{"formula": "Mg8Cd16Zn7CoSe32", "sg": "I-4", "xc": "HSE06", "calculated VBM–CBM gap [eV]": 2.2}
{"formula": "Mg2AlAsN4", "sg": "P1", "xc": "r2SCAN", "magnetization M [μB/atom]": 0.0}
{"formula": "Ba2Sb2S5", "sg": "Pca21, orthorhombic", "xc": "the study of doping limits (r2SCAN+rVV10, against HSE06's band edges)", "EF − EV at the p-type doping limit [eV]": -0.24}
{"formula": "Ti8C5(01-12) surface", "sg": "R-3m, rhombohedral", "xc": "r2SCAN", "remark": "on the Ti2C side of (01−12), with the saddle 0.46 eV below the gas", "DFT-r2SCAN reaction barrier for NH3 dissociation starting from the free molecule and clean surface [eV]": 0.00}
{"formula": "NbInO3", "sg": "R-3, rhombohedral", "xc": "r2SCAN+rVV10", "atomic volume [Å³/atom]": 17}
{"formula": "MnLaSbO", "sg": "P4/nmm, tetragonal", "xc": "r2SCAN+rVV10", "magnetization M [μB/atom]": 0.0}
{"formula": "ordered FeGe0.5Si0.5", "sg": "P4/mmm, tetragonal", "case": "interstitial P", "xc": "r2SCAN", "remark": "for that concentration alone", "binding energy (BE) of one additional P atom [eV]": -4.53}
{"formula": "MnCo5Ga2", "sg": "P4/mmm", "case": "(112) surface", "xc": "r2SCAN", "E_surf [J m⁻²]": 2.1}
{"formula": "Hf2Sb3Te(2 1 0) surface", "sg": "Pnnm, orthorhombic", "xc": "r2SCAN+rVV10", "E_surf [J m⁻²]": 0.8}
{"formula": "Sr8Bi5I", "sg": "I-4", "xc": "r2SCAN+rVV10", "atomic volume [Å³/atom]": 37}
{"formula": "Bi2Ge2Se5", "sg": "P-3m1, trigonal", "xc": "the study of doping limits (r2SCAN+rVV10, against HSE06's band edges)", "n-type doping limit below the conduction band minimum [eV]": 0.48, "EF − EV at the p-type doping limit [eV]": 0.39, "larger of the n-type and p-type doping limits [eV]": 0.48}
{"formula": "GdZn2", "sg": "Imma", "xc": "r2SCAN", "magnetization M [μB/atom]": 2.6}
{"formula": "Zr5Sn2C3", "sg": "R-3m", "xc": "r2SCAN", "ΔEf [eV atom⁻¹]": -0.9}
{"formula": "CsCaCO3F", "sg": "P-62m, hexagonal", "xc": "HSE06", "calculated VBM–CBM gap [eV]": 6.4}
{"formula": "Bi2Mn2Ca", "sg": "P-3m1, trigonal", "xc": "r2SCAN", "magnetization M [μB/atom]": 0.0}
{"formula": "Si3As4", "sg": "I-42m, tetragonal", "xc": "r2SCAN+rVV10", "rigidity modulus [GPa]": 45, "Young's modulus [GPa]": 109}